CsNaPH (space group P3m1) | DFT (PBEsol) | Voigt–Reuss–Hill shear modulus: 9.67 GPa | E_VRH: 24.24 GPa | elastic stiffness c11: 37.54 GPa | elastic stiffness c12: 15.06 GPa